DFT results

With r²SCAN, we obtain for K2P3 [Fmmm] a mean atomic volume of 28.8 Å³/atom. Calculations on Pb₃SiO₅ [R3] with HSE06 yield a calculated E_gap of 2.68 eV. Calculations on Ba4Mg2O3N2 [P-3m1] with a learned potential, which relaxed it where DFT didn't yield a MLIP-optimized volume of 18.50 Å³/atom, a ΔE_f (MLIP-only relaxation) of -1.885 eV atom⁻¹ and an energy above the convex hull after relaxation with a machine-learned potential alone of 33 meV/atom. With r²SCAN, we obtain for Mn₂SeS [P4mm] a maximum local magnetic moment of 4.01 Bohr magnetons, a saturation magnetization of 0.00 T and a ferromagnetic stabilization energy relative to the lowest competing magnetic order of -359 meV per magnetic atom. With r²SCAN, we obtain for TlPb₂F₅ [Cmcm] a mean atomic volume of 18.4 Å³/atom. Calculations on LiBH₄ [Pmn2₁] with a fit to the RPA's screening (on r2SCAN's bands) yield a screening parameter μ of 1.22 Å⁻¹. With at 1064 nm, r2SCAN carried to HSE06's gap by Miller's rule, we obtain for LiCrO3F [P63mc] (wavelength: 1064) a maximum phase-matched d_eff at 1064 nm of 0.11 pm/V, a phase-matched figure of merit d_eff²/n³ at 1064 nm of 0.00 pm²/V², a powder SHG coefficient at 1064 nm of 1.46 pm/V and a largest nonlinear optical coefficient d at 1064 nm with all waves polarised in the same direction of 3.53 pm/V. With PBE, we obtain for Zr₂CrPd₃ [P3̄m1] a maximum local magnetic moment of 3.25 Bohr magnetons, a saturation magnetization of 0.38 T, a magnitude of the spin polarization at the Fermi level of 16 % and a ferromagnetic stabilization energy relative to the lowest competing magnetic order of 19 meV per magnetic atom. Calculations on TlSc₅S₈ [C2/m] with r²SCAN yield a calculated density of 3.61 g cm⁻³, an energy relative to competing phases of 11 meV/atom and a crystal binding energy relative to isolated atoms of 5.29 eV atom⁻¹. With r²SCAN, we obtain for LiBaAl₂Si₂ [P3̄m1] a mean atomic volume of 21.3 Å³/atom. Calculations on AlHTe [Pmn2₁] with HSE06 yield a formation enthalpy of -0.31 eV atom⁻¹. With r2SCAN+U, we obtain for MnCr₂VO₈ [Imm2] a net magnetic moment μ of 0.67 μB/atom. Calculations on CoNi₇ [P4/mmm] with r²SCAN yield a formation enthalpy of 0.00 eV atom⁻¹. With HSE06, we obtain for PdSe₄Cl₂ [I4mm] a calculated E_gap of 0.88 eV. With r2SCAN+rVV10, we obtain for Cs₂Ra₂SbBr₃ [R3̄m] a mean atomic volume of 46.2 Å³/atom. Calculations on LiV₂O₃(OH) [P2₁/m] with r2SCAN+U+rVV10 yield a maximum local magnetic moment of 1.53 Bohr magnetons and a saturation magnetization of 0.64 T.